Computed values

[r2SCAN+rVV10] (041)-oriented Na3CdBiO surface (Cmcm, no. 63): work function = 2.49 eV